Simulation summary

Crystal & Space group & System & Functional & Result \\
\hline
Al$_{2}$NP & P3m1, No. 156 & biaxial ε$_{∥}$ = +0.8%, (11$\bar{2}$0) plane & PET-OMat-S (machine-learned potential) & average volume per atom 15 Å³/atom \\
Ta$_{8}$Pd & I4/mmm, No. 139 & - & DFT-r2SCAN & calculated band gap 0.0 eV \\